We ran r2SCAN molecular dynamics on the recoil ejection of O from the surface of initially clean TiN(100) in which N is replaced by 2 O, 2.8 per square nanometre (one trajectory with 8.519 eV imparted along the outward normal to the topmost atom, O, held to the surface by 1 O-Ti bond, 0.71 nm² surface cell at 0 K) and found that its maximum attractive force on the departing O atom is 6.79 eV/Å, its O rise at F_max is 0.44 angstrom, its polar emission angle as the O comes clear of the surface is 1 degrees, its E_∥ of O as it clears the surface is 0.00 eV, its slab KE as O clears the surface is 0.12 eV and its largest slab-atom displacement at the moment the ejected O comes clear is 0.38 angstrom. When the recoil ejection of O from the surface of clean (100) surface of MgO (cell 1.41 nm², 0 K, highest O in the slab (5 O-Mg bonds to the surface) recoiling with 13.41 eV at 50° from the outward normal, azimuth random and open, single trajectory) is calculated with r2SCAN molecular dynamics, the maximum attractive force on the departing O atom is 1.98 eV/Å, the O rise at F_max is 2.08 angstrom, the polar emission angle as the O comes clear of the surface is 44 degrees, the E_∥ of O as it clears the surface is 1.06 eV, the slab KE as O clears the surface is 0.97 eV and the largest slab-atom displacement at the moment the ejected O comes clear is 0.59 angstrom.